DFT results

According to r2SCAN+SOC, Y2NS [R3m] has a DOS near E_F (about ±0.2 eV) of 0.457 states/eV per atom and a Fermi velocity averaged over the Fermi surface of 3.708 10⁵ m/s.

According to optB88-vdW, ZnCu6Ni [P4/mmm, #123] has a DOS near E_F (about ±0.2 eV) of 0.341 states/eV per atom.

According to HSE12s, CaNiN [P42/mmc] has a DOS near E_F (about ±0.2 eV) of 0.409 states/eV per atom.

At the vdW-DF2 level, Ni2ZrMg [Fm-3m, #225] (applied [001]–[110] shear of +2.25%) shows a DOS near E_F (about ±0.2 eV) of 0.746 states/eV per atom, a Fermi velocity averaged over the Fermi surface of 4.342 10⁵ m/s, an E(ε) − E(0) of 1.503 meV atom⁻¹ and a shearing stress of 1.251 GPa.